{"compound": "amorphous Si:H at 10 at.% H concentration (cell composition H₁₂Si₁₀₈)", "system": "reaction Si-H + H2 → Si-H + H2 of one molecule with one Si-H bond, at one 1.5 Å bond picked as typical, with the attacked Si bonded to H at 1.50, Si at 2.33, Si at 2.35 and Si at 2.48 Å, and the leaving H to 1 Si, in the product", "method": "r2SCAN+rVV10", "remark": "a learned potential made the glass", "Bader charge of the attacked Si [e]": 0.61, "Bader charge of the molecule's attacking H [e]": -0.62}
{"compound": "HCl on the (111) face of fluorinated bixbyite Y₂O₃ with 9.3 F/nm²", "system": "molecularly adsorbed at 0.52 per nm²", "method": "r2SCAN+rVV10", "remark": "not checked against measurements; one of several forms of this termination; at best metastable, as a reacted form is lower in r2SCAN+rVV10; a bond of the surface opens", "adsorption energy (negative if bound) [eV]": -0.58}
{"compound": "Al(C2H5)(dmap) adsorbed on Al-terminated θ-CuAl2(001)", "system": "dmap: 1-dimethylamino-2-propoxide", "method": "optB88-vdW//rev-vdW-DF2", "remark": "the same calculation in rev-vdW-DF2 missed its lab check", "formation energy (against Al(s), CH4(g), H2O(g), NH3(g) and H2(g)) [eV]": 2.60}
{"compound": "the reaction W(CH3)6* → W(CH3)5* + CH3* on Si-terminated tetragonal WSi2(112)", "method": "harmonic transition-state theory on rev-vdW-DF2", "remark": "this method missed its lab check on barriers", "log10 of the forward rate constant in s⁻¹ (200 °C)": 11.7, "log10 of the forward rate constant in s⁻¹ (300 °C)": 11.9, "log10 of the forward rate constant in s⁻¹ (400 °C)": 12.0, "log10 of the backward rate constant in s⁻¹ (300 °C, per site at unit coverages)": -4.2, "log10 of the reaction probability per collision from the gas (300 °C)": -0.2}